Calculated properties

Compound & Symmetry & System & Method & Remark & Result & lab value \\
\hline
monoclinic ZrSnSSe$_{3}$ & Cm & - & r2SCAN+D3(BJ) & - & lattice constant a 13.93 Å; lattice constant b 3.761 Å; lattice constant c 6.594 Å; density 5.198 g/cm³; mean distance to the nearest neighbour 2.619 Å; β of the conventional cell 117.6 ° & - \\
monoclinic HfTiS$_{3}$Se & Cm & - & HSE06+D3 & - & lattice constant a 13.45 Å; lattice constant b 3.543 Å; lattice constant c 6.128 Å; density 5.109 g/cm³; mean distance to the nearest neighbour 2.463 Å; β of the conventional cell 116.6 ° & - \\
monoclinic Si$_{2}$CO$_{6}$ & C2 & biaxial ε$_{∥}$ = +1%, (001) plane & DFT-PBEsol & - & lattice constant a 7.645 Å; lattice constant b 4.891 Å; lattice constant c 5.064 Å; density 2.881 g/cm³; mean distance to the nearest neighbour 1.489 Å; shortest distance from C to its first shell of neighbours 1.390 Å & - \\
tetragonal AuCu$_{2}$GeTe$_{4}$ & I$\bar{4}$2m & biaxial ε$_{∥}$ = +3%, (001) plane & DFT-r2SCAN & - & lattice constant a 6.240 Å; lattice constant c 11.45 Å; density 6.755 g/cm³; mean distance to the nearest neighbour 2.602 Å; shortest distance from Te to its first shell of neighbours 2.573 Å; longest distance from Te to its first shell of neighbours 2.727 Å & - \\
tetragonal Ir$_{8}$Ge & I4/mmm & biaxial ε$_{∥}$ = +2%, (110) plane & DFT-r2SCAN & - & lattice constant a 8.143 Å; lattice constant c 3.967 Å; density 20.35 g/cm³; mean distance to the nearest neighbour 2.667 Å; shortest distance from Ge to its first shell of neighbours 2.678 Å; longest distance from Ge to its first shell of neighbours 2.864 Å & - \\
cubic Rb$_{2}$AgRuF$_{6}$ & Fm$\bar{3}$m & - & DFT-r2SCAN & - & lattice constant a 8.729 Å; density 4.932 g/cm³; mean distance to the nearest neighbour 2.260 Å & - \\
TiCr2 & Fd-3m & at 16 GPa & DFT-r2SCAN & - & lattice constant a 6.661 Å; density 6.826 g/cm³; mean distance to the nearest neighbour 2.491 Å; shortest distance from Ti to its first shell of neighbours 2.762 Å; longest distance from Ti to its first shell of neighbours 2.884 Å; change in volume -6.331 % & TiCr2 (α, C15, MgCu2 type, Fd-3m) at ambient pressure: a = 6.944 Å (Ti-rich side of homogeneity range) \\
monoclinic Mg$_{2}$ScMoO$_{6}$ & C2/m & - & DFT-r2SCAN & - & lattice constant a 9.224 Å; lattice constant b 5.569 Å; lattice constant c 5.160 Å; density 4.292 g/cm³; mean distance to the nearest neighbour 1.986 Å; β of the conventional cell 123.5 ° & - \\
tetragonal TaW$_{4}$Mo$_{4}$ & I4/mmm & - & DFT-r2SCAN & - & lattice constant a 9.522 Å; lattice constant c 3.172 Å; density 15.01 g/cm³; mean distance to the nearest neighbour 2.727 Å & - \\
hexagonal YHCl$_{2}$ & P6$_{3}$/mmc & - & r2SCAN+D3(BJ) & - & lattice constant a 3.728 Å; lattice constant c 12.99 Å; density 3.416 g/cm³; mean distance to the nearest neighbour 2.463 Å; shortest distance from Y to its first shell of neighbours 2.152 Å; longest distance from Y to its first shell of neighbours 2.152 Å & - \\
orthorhombic Zr$_{2}$NiAu & Pmc2$_{1}$ & - & DFT-r2SCAN & - & lattice constant a 4.240 Å; lattice constant b 5.504 Å; lattice constant c 6.360 Å; density 9.802 g/cm³; mean distance to the nearest neighbour 2.685 Å & - \\
Mg2Ga & P-62c & - & DFT-PBEsol & - & lattice constant a 7.662 Å; lattice constant c 6.965 Å; density 3.329 g/cm³; mean distance to the nearest neighbour 2.818 Å; shortest distance from Ga to its first shell of neighbours 2.734 Å; longest distance from Ga to its first shell of neighbours 3.004 Å & a = 7.861, c = 6.958 Å (hexagonal), density = 3.25 g/cm³ (single crystal, X-ray density) \\
triclinic Mg$_{3}$Zr$_{2}$TaZn$_{3}$Sn$_{3}$ & P$\bar{1}$ & P$\bar{1}$ ordered phase, 67% dissimilar pairs & DFT-r2SCAN & - & lattice constant a 5.950 Å; lattice constant b 5.988 Å; lattice constant c 7.328 Å; density 7.197 g/cm³; mean distance to the nearest neighbour 2.942 Å & - \\
rhombohedral CdHg$_{3}$MgTe$_{5}$ & R3m & at a pressure of 4.5 GPa & DFT-HSE06 & - & lattice constant a 4.498 Å; lattice constant c 54.73 Å; density 7.150 g/cm³; mean distance to the nearest neighbour 2.742 Å; shortest distance from Hg to its first shell of neighbours 2.755 Å; longest distance from Hg to its first shell of neighbours 2.765 Å & - \\
orthorhombic Sn$_{5}$C$_{4}$O & Immm & biaxial ε$_{∥}$ = -3%, (001) plane & DFT-r2SCAN & - & lattice constant a 3.319 Å; lattice constant b 4.566 Å; lattice constant c 17.60 Å; density 8.187 g/cm³; mean distance to the nearest neighbour 2.290 Å; shortest distance from C to its first shell of neighbours 2.283 Å & - \\
trigonal KNiO$_{6}$I & P312 & - & DFT-HSE06 & doubtful: two programs disagree under PBEsol & lattice constant a 4.934 Å; longest distance from O to its first shell of neighbours 1.871 Å & - \\